Calculated properties

* rubidium lithium oxide RbLiO (Pnma, #62): perturbation theory for the Raman spectrum (r2SCAN, on rev-vdW-DF2's modes) integrated intensity of the strongest Raman mode normalized to the total spectral area 33 %